O vacancy with added NH near the interface of amorphous HfO₂ on amorphous InGa₃Zn₂O₈, 0.7 Å into the amorphous InGa3Zn2O8 from interface 1 by HISS (remark: one site in one model; a metastable level in HSE06; the glass itself may hold the carrier; the passivant doesn't stay bonded at the defect; includes a wider rearrangement of the stack; the same calculation in HSE06 missed its lab check) -> E(+5/+4) − E_V, with E_V of amorphous InGa₃Zn₂O₈ 3.75 eV
cubic scandium sesquioxide [No. 206], Zr–vacancy complex (Zr_Sc–V_Sc), in its lowest form at each charge by DFT-r2SCAN (remark: not checked against measurements) -> trace of the relaxation volume tensor for q = -2, E_F at the VBM 8.8 Å^3, relaxation volume (charge state -2, electron reservoir at the CBM) 6.2 Å^3, minimum dE_f/dε over defect orientations for biaxial tensile strain in the (001) plane, q = -2, E_F at the VBM -116 meV/%, largest (most positive) strain derivative of the formation energy among defect orientations, (001) biaxial tension, charge state -2, Fermi level at the valence band maximum -107 meV/%, strain derivative of the defect formation energy for uniaxial stress along [110] (tensile strain positive), charge state -2, E_F at the VBM, minimum over defect orientations -79 meV/%, strain coefficient of the formation energy (tension positive) for uniaxial loading along [110] with free lateral relaxation, most positive over orientations, charge -2, Fermi level at E_V -2 meV/%
amorphous gallium zinc oxide with an atomic Ga:Zn ratio of 2:1, O atom (bonded to 3 Ga and 1 Zn; to 2 Ga and 1 Zn without the defect; 3.60 Å from the defect) at interstitial H (charge -1; as a hydroxyl; nearest metals Ga at 2.2 Å, Ga at 2.2 Å, Zn at 2.4 Å, Ga at 2.9 Å and Ga at 3.1 Å) by DFT-r2SCAN (remark: such values missed their lab check; a learned potential made the glass; metals trap two of the electrons; the sign means little, as η is near 1) -> electric quadrupole coupling constant C_Q of the O-17 nucleus 2.01 MHz, asymmetry parameter of the nuclear quadrupole interaction 0.93
zinc-blende ZnSe [No. 216], Sb substituting for Zn, charge +1, no free-carrier scattering, 1e20 defects/cm³ by HSE06 (partly with r2SCAN force constants) + T-matrix and Boltzmann transport (remark: the same calculation in r2SCAN missed its lab check on dopants that give free carriers; the defect's scattering is probably a little low; from a small supercell, whose images affect the defect strongly) -> thermal conductivity (lattice part, 200 K) 12.2 W/(m K), thermal conductivity (lattice part, 400 K) 7.12 W/(m K), thermal conductivity (lattice part, 600 K) 4.92 W/(m K)